Calculated properties

crystal; space group; theory; remark; hole effective mass (harmonic mean over directions) [m_0]
titanium orthosilicate; Pmc2_1; DFT-LDA; doubtful; 1.563
LiSbS2; P2_1/m; r²SCAN; -; 0.148